Computed values

WMoSi2 (P4mm), neutral Mo-on-W antisite, 32-atom cell, from the pure elements | PET-OMat-S (machine-learned potential) | formation energy: -0.2 eV